We ran N12-SX on I substituting for Br (next to 2 Lu) in a sheet of LuScS2Br2 (sublattice concentration 1/12) (remark: doubtful) and found that its ionization energy is 7.27 eV.

When a (100)-oriented surface of tetragonal Cs3H2F (I4/mmm, #139) (6.5 Å thick film) is calculated with HSE06, the ionization energy is 3.25 eV.

We ran PBEsol on a (11-20)-oriented surface of rhombohedral ordered CdS0.6Te0.4 (R3m, #160) (6.4 Å thick film) and found that its ionization energy is 5.55 eV.

We ran mTASK on a (010)-oriented surface of orthorhombic Y2BiSbO8 (Cmmm, #65) (7.2 Å thick film) and found that its ionization energy is 7.40 eV.

When a (100)-oriented surface of orthorhombic BaSrCdPBi (Cmc21, #36) (9.2 Å thick film) is calculated with LDA, the ionization energy is 3.60 eV.

When a (100)-oriented surface of orthorhombic LaCN2F (Cmcm, #63) (7.7 Å thick film) is calculated with r2SCAN, the ionization energy is 5.28 eV.

When Cu substituting for Zn in a sheet of SnZnS2 (sublattice concentration 1/8) is calculated with GAM (remark: doubtful), the ionization energy is 5.72 eV.

When a sheet of GeP is calculated with N12, the ionization energy is 5.57 eV.

We ran r2SCAN+rVV10 on a sheet of InGa3Se3S and found that its ionization energy is 6.16 eV.

We ran r2SCAN on the (11-20) surface of BaOsCoO6 (P312) (7.6 Å film) and found that its ionization energy is 5.99 eV.

When a (11-20)-oriented surface of rhombohedral CdIn4As4Se (R3m, #160) (4.3 Å thick film) is calculated with HSE06, the ionization energy is 5.57 eV.

We ran PBEsol on a (100)-oriented surface of orthorhombic ordered Cd0.6Zn0.4S (Imm2, #44) (7.9 Å thick film) and found that its ionization energy is 6.00 eV.

When a (110)-oriented surface of pyrite-type PbO2 (5.7 Å thick film) is calculated with PBEsol, the ionization energy is 6.58 eV.

When a (010)-oriented surface of monoclinic InGaS2Se (Cm, #8) (5.7 Å thick film) is calculated with PBEsol, the ionization energy is 5.84 eV.

We ran r2SCAN on a (100)-oriented surface of triclinic CsVSSe2 (P-1, #2) (10.9 Å thick film) and found that its ionization energy is 3.76 eV.

When a (110)-oriented surface of chalcopyrite Ga0.5Al0.5As (I-42d, #122) (6.0 Å thick film) is calculated with mBEEF, the ionization energy is 5.65 eV.

We ran PBEsol on a (010)-oriented surface of orthorhombic Ca2ZnO3 (Immm, #71) (14.0 Å thick film) and found that its ionization energy is 4.30 eV.

When a (100)-oriented surface of tetragonal CsPb2F5 (I4/mmm, #139) (7.1 Å thick film) is calculated with r2SCAN (remark: doubtful: the cell's symmetry or starting geometry may have kept it from a lower structure), the ionization energy is 5.01 eV.

When a (010)-oriented surface of orthorhombic Ca2GeS4 (Fddd, #70) (12.1 Å thick film) is calculated with HSE06, the ionization energy is 6.77 eV.

We ran r2SCAN+rVV10 on a (100)-oriented surface of tetragonal Fr2VOF5 (I4mm, #107) (6.3 Å thick film) and found that its ionization energy is 7.58 eV.

When a 2D sheet of monoclinic ordered In0.625Ga0.375Te0.5Se0.5 (Cm, #8) (number of layers: 2) is calculated with HSE06+D3(BJ) (remark: doubtful), the ionization energy is 5.43 eV.

When a (100)-oriented surface of monoclinic ordered In0.6Al0.4P0.8As0.2 (C2, #5) (18.2 Å thick film) is calculated with PBEsol, the ionization energy is 4.62 eV.

When a (10-11)-oriented surface of trigonal AlSnO3 (P-31m, #162) (10.8 Å thick film) is calculated with LDA, the ionization energy is 6.89 eV.

We ran HISS on a (100)-oriented surface of tetragonal BaLaFeO4 (I4mm, #107) (5.6 Å thick film) (remark: doubtful: this k-mesh is coarse for a metal) and found that its ionization energy is 4.74 eV.

When the (100) surface of Ag3AsS4 (I-42m) (14.1 Å film) is calculated with PBEsol, the ionization energy is 5.86 eV.

When the (11-20) surface of CsHgInCl6 (P312) (13.5 Å film) is calculated with PBEsol, the ionization energy is 7.28 eV.

When a sheet of TeAsCl is calculated with PBEsol (remark: doubtful), the ionization energy is 6.87 eV.

We ran PBEsol on a (010)-oriented surface of monoclinic InGaNAs (Cm, #8) (7.4 Å thick film) and found that its ionization energy is 4.57 eV.

When a (010)-oriented surface of orthorhombic Ca2MgSbBi (Cmc21, #36) (8.7 Å thick film) is calculated with N12-SX, the ionization energy is 3.23 eV.

When a 2D sheet of monoclinic ordered Hf0.5Zr0.5SSe (C2/m, #12) (number of layers: 2) is calculated with rVV10, the ionization energy is 6.00 eV.

We ran PBEsol on a (100)-oriented surface of tetragonal AgBGeO4 (I-4, #82) (9.7 Å thick film) and found that its ionization energy is 5.41 eV.

When a (100)-oriented surface of tetragonal Cs2AgCuBr6 (I4/mmm, #139) (14.8 Å thick film) is calculated with PBEsol, the ionization energy is 6.04 eV.